Task: estimate the PBE+D3(BJ) result for monoclinic Mo3 Nb1 S3 Se5 in Pm.
Answer: ΔEf -0.83 eV/atom